First-principles data

hafnium titanium tin sulfide Hf₂Ti₂SnS₁₀ (C2/m, No. 12), sheet, 2 layers thick
functional: HSE12s
valence band maximum below the vacuum level: 7.03 eV

cesium hexafluorotitanate (Cs₂TiF₆) (Fm-3m, No. 225), (110)-oriented surface, thickness t = 9.5 Å
functional: hybrid DFT (HSE06)
valence band maximum below the vacuum level: 9.71 eV

mercury zinc sulfide HgZn₂S₃ (P3m1, No. 156), (11-20)-oriented surface, thickness t = 5.8 Å
functional: hybrid DFT (HSE06)
valence band maximum below the vacuum level: 6.50 eV

Cs₂CdAsH (P2₁/m, No. 11), (100)-oriented surface, thickness t = 14.5 Å
functional: hybrid DFT (HSE06)
valence band maximum below the vacuum level: 2.43 eV

Cu₂SnSSe₂ (Cmc2₁, No. 36), (110)-oriented surface, thickness t = 17.6 Å
functional: DFT-PBEsol
valence band maximum below the vacuum level: 5.04 eV

silver copper aluminum telluride AgCuAl₂Te₄ (I-42m, No. 121), (100)-oriented surface, thickness t = 9.1 Å
functional: N12
valence band maximum below the vacuum level: 4.75 eV

calcium lanthanum copper telluride CaLaCuTe₃ (P2₁/m, No. 11), (110)-oriented surface, thickness t = 7.7 Å
functional: HSEsol
valence band maximum below the vacuum level: 4.92 eV

Ag4SiO4 (P42/n), (001) surface, 9.3 Å film
functional: hybrid DFT (HSE06)
valence band maximum below the vacuum level: 6.85 eV

Sr2P2O7 (C2/m), (110) surface, 17.0 Å film
functional: hybrid DFT (HSE06)
valence band maximum below the vacuum level: 6.54 eV

copper(III) oxide (Cu₂O₃) (Fdd2, No. 43), (110)-oriented surface, thickness t = 11.2 Å
functional: r2SCAN+rVV10
valence band maximum below the vacuum level: 7.25 eV

AgPb₂ClBr₄ (C2/m, No. 12), (100)-oriented surface, thickness t = 17.8 Å
functional: PBEsol+D3(BJ)
valence band maximum below the vacuum level: 6.26 eV

Al₂SSe₂ (Imm2, No. 44), (100)-oriented surface, thickness t = 11.4 Å
functional: hybrid DFT (HSE06)
valence band maximum below the vacuum level: 7.00 eV

InGa₂BAs₄ (R3m, No. 160), (11-20)-oriented surface, thickness t = 3.9 Å
functional: hybrid DFT (HSE06)
valence band maximum below the vacuum level: 5.73 eV

InAl3P2Sb2 (P3m1), (11-20) surface, 10.4 Å film
functional: SCAN+rVV10
valence band maximum below the vacuum level: 5.17 eV

cesium potassium gold arsenide Cs₃K₂AuAs₂ (R-3m, No. 166), (11-20)-oriented surface, thickness t = 8.9 Å
functional: DFT-PBEsol
valence band maximum below the vacuum level: 2.29 eV

rubidium calcium chloride RbCa₂Cl₅ (Immm, No. 71), (100)-oriented surface, thickness t = 8.4 Å
functional: hybrid DFT (HSE06)
valence band maximum below the vacuum level: 7.52 eV

Sr₃Si₂As₄ (C2/c, No. 15), (001)-oriented surface, thickness t = 12.4 Å
functional: DFT (LDA)
valence band maximum below the vacuum level: 4.20 eV

MgB₂F₈ (C2/m, No. 12), sheet, 2 layers thick
functional: DFT (LDA)
valence band maximum below the vacuum level: 10.40 eV

vanadium dioxide (VO₂) (Cmcm, No. 63), (110)-oriented surface, thickness t = 4.7 Å
functional: hybrid DFT (HSE06)
valence band maximum below the vacuum level: 7.39 eV

HgAsP (R3m, No. 160), (11-20)-oriented surface, thickness t = 8.7 Å
functional: v2-sregTM
valence band maximum below the vacuum level: 4.68 eV

AgCoCl3 (Cmc21), sheet, 1 layer
functional: rVV10
remark: not the ground state
valence band maximum below the vacuum level: 6.34 eV

indium fluoride In₂F₃ (C2/m, No. 12), (110)-oriented surface, thickness t = 8.2 Å
functional: DFT-PBEsol
valence band maximum below the vacuum level: 5.31 eV

potassium sodium phosphide KNa₂P (Pmmn, No. 59), (100)-oriented surface, thickness t = 9.8 Å
functional: r2SCAN+rVV10
valence band maximum below the vacuum level: 3.20 eV

BaMoSbO6 (P312), (11-20) surface, 5.4 Å film
functional: hybrid DFT (HSE06)
valence band maximum below the vacuum level: 5.69 eV